FePd12Cu6 [R-3] by DFT (r2SCAN) => formation energy per atom -0.09 eV/atom